Computed values

Zn₃Au₉Ba (space group C2/m, no. 12) by r²SCAN -> ε″ (interband, 0.5 eV) 86, ε″ (interband, 0.75 eV) 59, ε″ (interband, 1 eV) 44, ε″ (interband, 1.25 eV) 34, ε″ (interband, 1.5 eV) 30, ε″ (interband, 2 eV) 14
Mn₂CrV (space group Fm3̄m, no. 225) by r²SCAN -> ε″ (interband, 3 eV) 15, ε″ (interband, 5 eV) 10
Nb₁₄ZrHf (space group Cmmm, no. 65) by r²SCAN -> ε″ (interband, 3 eV) 18, ε″ (interband, 5 eV) 17
Zn₄Pt₂Sc (space group P4₂/mnm, no. 136) by r²SCAN -> ε″ (interband, 3 eV) 13, ε″ (interband, 5 eV) 6.3
Sn₂InPt₂RhY₃ (space group Amm2, no. 38) by r²SCAN -> ε″ (interband, 3 eV) 17, ε″ (interband, 5 eV) 8.4
AlGa₆Mg₂ (space group Amm2, no. 38) by r²SCAN -> ε″ (interband, 0.5 eV) 293, ε″ (interband, 0.75 eV) 183, ε″ (interband, 1 eV) 113, ε″ (interband, 1.25 eV) 85, ε″ (interband, 1.5 eV) 53, ε″ (interband, 2 eV) 24
CuPdTi (space group I4mm, no. 107) by r²SCAN -> ε″ (interband, 0.5 eV) 3.9, ε″ (interband, 0.75 eV) 22, ε″ (interband, 1 eV) 20, ε″ (interband, 1.25 eV) 20, ε″ (interband, 1.5 eV) 28, ε″ (interband, 2 eV) 17
Pt4Cu3 (space group C2/m) by r²SCAN -> ε″ (interband, 0.5 eV) 118, ε″ (interband, 0.75 eV) 94, ε″ (interband, 1 eV) 76, ε″ (interband, 1.25 eV) 51, ε″ (interband, 1.5 eV) 37, ε″ (interband, 2 eV) 22
Ga₄CuNiSc₂ (space group Amm2, no. 38) by r²SCAN -> ε″ (interband, 0.5 eV) 30, ε″ (interband, 0.75 eV) 25, ε″ (interband, 1 eV) 31, ε″ (interband, 1.25 eV) 33, ε″ (interband, 1.5 eV) 31, ε″ (interband, 2 eV) 23
Cu₄Y₃P₄O₂ (space group I4/mmm, no. 139) by r²SCAN -> ε″ (interband, 3 eV) 11, ε″ (interband, 5 eV) 8.9
Mg2Cu3Zn (space group P63/mmc) by r²SCAN -> ε″ (interband, 0.5 eV) 129, ε″ (interband, 0.75 eV) 80, ε″ (interband, 1 eV) 47, ε″ (interband, 1.25 eV) 30, ε″ (interband, 1.5 eV) 22, ε″ (interband, 2 eV) 14
AlPdNiMg (space group F4̄3m, no. 216) by r²SCAN -> ε″ (interband, 0.5 eV) 7.3, ε″ (interband, 0.75 eV) 3.7, ε″ (interband, 1 eV) 3.8, ε″ (interband, 1.25 eV) 6.3, ε″ (interband, 1.5 eV) 7.3, ε″ (interband, 2 eV) 7.5
Mn2AlO6 (space group P-31m) by r2SCAN+U -> ε″ (interband, 3 eV) 3.0, ε″ (interband, 5 eV) 8.0
Al₄Pd₂La₃ (space group C2/m, no. 12) by r²SCAN -> ε″ (interband, 3 eV) 10, ε″ (interband, 5 eV) 8.5
PtNiSc₂ (space group P4/mmm, no. 123) by r²SCAN -> ε″ (interband, 3 eV) 6.7, ε″ (interband, 5 eV) 12
Li₉Ge₄ (space group Cmcm, no. 63) by r²SCAN -> ε″ (interband, 3 eV) 10, ε″ (interband, 5 eV) 7.4
Sr8Pt2Au3 (space group Cmmm) by r²SCAN -> ε″ (interband, 3 eV) 3.9, ε″ (interband, 5 eV) 5.3
In₂MgBa (space group R3̄m, no. 166) by r²SCAN -> ε″ (interband, 0.5 eV) 23, ε″ (interband, 0.75 eV) 34, ε″ (interband, 1 eV) 30, ε″ (interband, 1.25 eV) 33, ε″ (interband, 1.5 eV) 27, ε″ (interband, 2 eV) 14
Zn₂Pt₈As (space group P4/mmm, no. 123) by r²SCAN -> ε″ (interband, 0.5 eV) 69, ε″ (interband, 0.75 eV) 37, ε″ (interband, 1 eV) 28, ε″ (interband, 1.25 eV) 43, ε″ (interband, 1.5 eV) 52, ε″ (interband, 2 eV) 32
Ir₂FeTa (space group P4/mmm, no. 123) by r²SCAN -> ε″ (interband, 3 eV) 32, ε″ (interband, 5 eV) 12
Ru₄CrNb₅ (space group P4/mmm, no. 123) by r²SCAN -> ε″ (interband, 3 eV) 27, ε″ (interband, 5 eV) 17
AuBa₂Te₂F₂ (space group P4̄m2, no. 115) by r2SCAN+rVV10 -> ε″ (interband, 3 eV) 3.1, ε″ (interband, 5 eV) 7.1
In₃Cu₂La₃ (space group C2/m, no. 12) by r²SCAN -> ε″ (interband, 3 eV) 9.3, ε″ (interband, 5 eV) 7.3
LaPdPt3B (space group P6/mmm) by r²SCAN -> ε″ (interband, 0.5 eV) 64, ε″ (interband, 0.75 eV) 36, ε″ (interband, 1 eV) 32, ε″ (interband, 1.25 eV) 32, ε″ (interband, 1.5 eV) 29, ε″ (interband, 2 eV) 23
Cu2Au2Ga (space group C2/c) by r²SCAN -> ε″ (interband, 0.5 eV) 89, ε″ (interband, 0.75 eV) 58, ε″ (interband, 1 eV) 36, ε″ (interband, 1.25 eV) 29, ε″ (interband, 1.5 eV) 24, ε″ (interband, 2 eV) 9.9
YW2Si2C (space group P4/mmm) by r²SCAN -> ε″ (interband, 3 eV) 14, ε″ (interband, 5 eV) 8.7
Ag₃PdBa₂ (space group Fmmm, no. 69) by r²SCAN -> ε″ (interband, 0.5 eV) 11, ε″ (interband, 0.75 eV) 12, ε″ (interband, 1 eV) 15, ε″ (interband, 1.25 eV) 19, ε″ (interband, 1.5 eV) 17, ε″ (interband, 2 eV) 12
Rh₃NiGe₄ (space group Pm, no. 6) by r²SCAN -> ε″ (interband, 0.5 eV) 23, ε″ (interband, 0.75 eV) 16, ε″ (interband, 1 eV) 15, ε″ (interband, 1.25 eV) 20, ε″ (interband, 1.5 eV) 24, ε″ (interband, 2 eV) 21
Tc3Ir (space group P63/mmc) by r²SCAN -> ε″ (interband, 0.5 eV) 102, ε″ (interband, 0.75 eV) 71, ε″ (interband, 1 eV) 49, ε″ (interband, 1.25 eV) 38, ε″ (interband, 1.5 eV) 30, ε″ (interband, 2 eV) 29
TaAuZn2 (space group P4mm) by r²SCAN -> ε″ (interband, 0.5 eV) 30, ε″ (interband, 0.75 eV) 20, ε″ (interband, 1 eV) 34, ε″ (interband, 1.25 eV) 28, ε″ (interband, 1.5 eV) 31, ε″ (interband, 2 eV) 23
Cu₅LaP₃ (space group Cmcm, no. 63) by r²SCAN -> ε″ (interband, 3 eV) 15, ε″ (interband, 5 eV) 8.2
SrPdP (space group P213) by r²SCAN -> ε″ (interband, 0.5 eV) 44, ε″ (interband, 0.75 eV) 50, ε″ (interband, 1 eV) 27, ε″ (interband, 1.25 eV) 8.0, ε″ (interband, 1.5 eV) 4.0, ε″ (interband, 2 eV) 14